Simulation summary

Task: estimate the DFT-LDA result for a sheet of PtNiS2 (space group R3m) (2 layers) (remark: doubtful).
Answer: work function 5.39 eV

Task: estimate the DFT (PBEsol) result for the (010) face of orthorhombic TiZrSi4 (space group Amm2) (film thickness 5.4 Å).
Answer: work function 4.44 eV